Computed values

## baddeleyite (ZrO₂), Cl incorporated on the O sublattice neighboring F incorporated on the O sublattice (Cl(O)–F(O)), charge -1, spin 1/2, on the O site with 3 Zr at a mean 2.09 Å and the O site with 3 Zr at a mean 2.09 Å, about C1 symmetry, nucleus: Zr with 7 O at 2.06 to 2.29 Å, 3.26 Å from the atom with the most spin
PBEsol on HSE06 geometries results
remark: hardly checked against measurements for such a metal; this charge is never the stable one; much of the isotropic part may be the PAW potential's error; the isotropic part is numerically unsure by about 3 MHz; the orbital term is left out, and may be large; the isotropic part lacks core polarization
a_iso(⁹¹Zr): 13.1 MHz

## HfZrO4 in Pc, Sc on Hf's site, polar orthorhombic phase, Hf and Zr in alternate (001) planes, charge 0, spin 1/2, about C1 symmetry, nucleus: Zr with 7 O at 2.02 to 2.27 Å, 2.27 Å from the atom with the most spin
HSE06 results
remark: a lower, rearranged state exists; the isotropic part is numerically unsure by about 3 MHz; the isotropic part lacks core polarization
a_iso(⁹¹Zr): 8.32 MHz